Computed values

Formula & Space group & Case & Theory & Ionization potential [eV] \\
\hline
Ca2GeS4 & Pnma & (110) surface, ending in S over S, from the bulk band edges & DFT-HSE06 & 7.36 \\
PdHfF6 & Fm-3m & (100) surface, ending in F over PdHfF4, from the bulk band edges & DFT-HSE06 & 9.79 \\
tetragonal ordered Ba$_{0.5}$Sr$_{0.5}$Nb$_2$O$_6$ & P4/mmm, #123 & (211) surface, half a layer of O termination above 2 Nb, from the bulk band edges & DFT-r2SCAN & 6.73 \\
monoclinic GeS$_7$Sb$_4$ & P2$_1$/m, #11 & (103) surface, S termination above S, half a layer of Ge$_2$S$_2$, Sb, Sb, S, Sb and S, from the bulk band edges & DFT-HSE06 & 5.82 \\